Within DFT-r2SCAN, a neutral Ta vacancy in TaRh2 (P63/mmc) (36-atom cell) is found to have an electronic DOS in a window of about ±0.4 eV centered on the Fermi energy of 0.550 states/eV per atom.

Within Stillinger-Weber (force field), Hg<sub>2</sub>SSe(1 1 0) surface (I-42d) (slab thickness = 10.6 Å) is found to have a specific surface energy of 0.59 J m-2.

Mn substituting for Fe in FeCo2Ga (Fm-3m) (1 in 8) was studied in DFT-PBEsol (remark: doubtful), where its net spin magnetization integrated over the cell equals 39.2 μB.

Within DFT-r2SCAN, the (101) surface of HgS (P42/mnm) (14.4 Å film) is found to have a calculated lowest direct bandgap of 2.282 eV. As measured, bulk HgS (hexagonal, P3121) has a band gap of 2.0 eV (300 K).

Within r2SCAN0, Sn<sub>2</sub>MgCaO<sub>6</sub> (R3) (remark: doubtful: it includes the strain energy of another functional's geometry) is found to have a mixing enthalpy with respect to R-3 CaSnO<sub>3</sub> and R-3 MgSnO<sub>3</sub> of 16.90 meV atom⁻¹.

Within HSE12, TlHgCl(1 0 0) surface (P4/nmm) (slab thickness = 10.9 Å) is found to have an electron affinity of 3.61 eV.

Ag<sub>3</sub>AuPt<sub>2</sub>(0001) surface (P-3m1) (slab thickness = 14.1 Å) was studied in DFT-r2SCAN (remark: doubtful), where its electronic DOS in a window of about ±0.2 eV centered on the Fermi energy equals 0.368 states/eV per atom.

Within DFT-PBEsol, TiS<sub>2</sub> (I4<sub>1</sub>/amd) is found to have a unit-cell parameter a of 6.807 Å and a length of lattice vector c of 9.575 Å.

The Cl<sub>S</sub> defect (site 3 of 3) in MoW<sub>3</sub>S<sub>3</sub>Te<sub>5</sub> (P1) (1-in-6 replacement) was studied in DFT-HSE06 (remark: doubtful: it includes the strain energy of another functional's geometry), where its ΔE<sub>sub</sub> equals 1.38 eV.

Pt (Fm-3m) was studied in HSE12s, where its electronic DOS in a window of about ±0.2 eV centered on the Fermi energy equals 1.435 states/eV per atom and its average v<sub>F</sub> equals 4.928 10⁵ m/s.

Sc<sub>8</sub>Se<sub>5</sub>S (Immm) was studied in MACE-MPA-0 (machine-learned potential), where its mean atomic volume equals 21.5 Å³/atom.

K<sub>2</sub>HSBr(0 1 0) surface (P2<sub>1</sub>/m) (slab thickness = 9.6 Å) was studied in mBEEF, where its electron affinity equals 1.56 eV.

The (100) surface of TaCo2Al5 (I4/mmm) (5.8 Å film) was studied in r2SCAN+rVV10, where its electronic DOS in a window of about ±0.2 eV centered on the Fermi energy equals 0.334 states/eV per atom and its max. atomic spin moment m<sub>s</sub> equals 1.356 μB.

Ti<sub>2</sub>HfC<sub>3</sub>(1 0 0) surface (I4/mmm) (slab thickness = 9.4 Å) was studied in DFT-r2SCAN, where its specific surface energy equals 3.65 J m-2.

Within r2SCAN+SOC, the neutral Ge<sub>V</sub> defect in WV<sub>6</sub>Ge (Pm-3) (supercell of 32 atoms) is found to have an electronic DOS in a window of about ±0.4 eV centered on the Fermi energy of 0.876 states/eV per atom.

Within DFT-r2SCAN, the O<sub>N</sub> defect (site 2 of 5) in Ti<sub>4</sub>Hf<sub>3</sub>C<sub>2</sub>N<sub>5</sub> (R3m) (x_O = 6.67%) is found to have an electronic DOS in a window of about ±0.4 eV centered on the Fermi energy of 0.316 states/eV per atom.

The neutral V<sub>Al</sub> defect (10-fold site) in Al<sub>5</sub>Pd (I4/mcm) (Al-rich case, periodic cell with 48 atoms) was studied in DFT (LDA) (remark: doubtful: it includes the strain energy of another functional's geometry), where its formation energy E<sub>f</sub> equals 0.93 eV.

Rb<sub>2</sub>TeBr<sub>6</sub>(1 0 1) surface (I4/m) (slab thickness = 12.4 Å) was studied in DFT-PBEsol, where its electron affinity equals 4.06 eV.

Within r2SCAN+SOC, a neutral In vacancy in B2 YIn (Pm-3m) (32-atom cell, Y-rich) is found to have a formation energy E<sub>f</sub> of 0.09 eV.

Al<sub>2</sub>AgAu<sub>2</sub>Ca(11-20) surface (P-3m1) (slab thickness = 4.4 Å) was studied in rMS-RPBEl (remark: doubtful: it includes the strain energy of another functional's geometry), where its specific surface energy equals 0.99 J m-2.

The (001) surface of La2Ni3Si2 (C2/m) (11.9 Å film) was studied in PET-OMat-S (machine-learned potential), where its specific surface energy equals 1.28 J m-2.

Within optB88-vdW, the Sb<sub>Te</sub> defect in WTaS<sub>2</sub>Te<sub>2</sub> (P-6m2) (1-in-8 replacement) is found to have an electronic DOS in a window of about ±0.4 eV centered on the Fermi energy of 0.546 states/eV per atom.

Within PBEsol+D3(BJ), BaAu2GeTe4(010) surface (I222, no. 23) (film thickness 4.0 Å) is found to have an ionisation energy of 5.13 eV.

Within SCAN+rVV10, Pd<sub>6</sub>Sb<sub>2</sub>P(10-10) surface (P-62m) (slab thickness = 12.0 Å) is found to have an E<sub>vac</sub> − E<sub>F</sub> of 4.75 eV.